Crystal, Case, Functional, Remark, Calculated centre of gravity of the minority-spin impurity band in the band gap above the top of the valence band [eV], Calculated E_min − EV for the minority-spin impurity band in the band gap [eV], Calculated top of the minority-spin in-gap impurity band relative to the VBM [eV], Minority-spin (↓) in-gap IB filling [%], Proportion of the impurity-induced minority-spin gap states residing on carbon [%], Contribution of the atoms neighboring C to the minority-spin in-gap impurity band [%]
In-site-doped InP (F-43m) with 7.3×10²⁰ C atoms per cm³ (3.7% of that sublattice), "periodic array of neutral dopants, at the undoped r2SCAN+rVV10 lattice, site symmetry 3m, no spin-orbit coupling", LAK on r2SCAN geometries, "not checked against measurements; another form is close in energy, and other methods may prefer it", 1.31, 0.96, 1.45, 0.0, 24, 17